Formula & Space group & Functional & Result \\
\hline
B20 NiSi & P213 & r²SCAN & product of λ and the phonons' mean square energy in r2SCAN, with any correction for spin-orbit coupling 128 meV²; logarithmic mean energy of the phonons that couple 17.1 meV \\
H-phase Ti$_{2}$AlC & - & r²SCAN & product of λ and the phonons' mean square energy in r2SCAN, with any correction for spin-orbit coupling 293 meV²; logarithmic mean energy of the phonons that couple in r2SCAN, with any correction for spin-orbit coupling 35.2 meV \\
Cu7Ag & Pmmm & r²SCAN & product of λ and the phonons' mean square energy in r2SCAN, with any correction for spin-orbit coupling 49 meV²; logarithmic mean energy of the phonons that couple 16.6 meV \\
PtTe & R-3m & Eliashberg theory (on r²SCAN's linear response, with PBEsol's spin-orbit correction) & product of λ and the phonons' mean square energy in r2SCAN, with any correction for spin-orbit coupling 65 meV²; logarithmic mean energy of the phonons that couple in r2SCAN, with any correction for spin-orbit coupling 9.5 meV \\
TaW & Fd-3m & Eliashberg theory (on r²SCAN's linear response, with PBEsol's spin-orbit correction) & product of λ and the phonons' mean square energy in r2SCAN, with any correction for spin-orbit coupling 121 meV²; logarithmic mean energy of the phonons that couple 14.9 meV \\
YRh$_{4}$B$_{4}$ & P4$_{2}$/n & r²SCAN & product of λ and the phonons' mean square energy in r2SCAN, with any correction for spin-orbit coupling 356 meV²; logarithmic mean energy of the phonons that couple in r2SCAN, with any correction for spin-orbit coupling 21.0 meV \\
La$_{2}$SbO & P4/nmm & Eliashberg theory (on r²SCAN's linear response, with PBEsol's spin-orbit correction) & product of λ and the phonons' mean square energy in r2SCAN, with any correction for spin-orbit coupling 180 meV²; logarithmic mean energy of the phonons that couple in r2SCAN, with any correction for spin-orbit coupling 13.1 meV \\
MoB$_{3}$ (molybdenum triboride) & R-3m & r²SCAN & product of λ and the phonons' mean square energy in r2SCAN, with any correction for spin-orbit coupling 1008 meV²; logarithmic mean energy of the phonons that couple in r2SCAN, with any correction for spin-orbit coupling 47.9 meV \\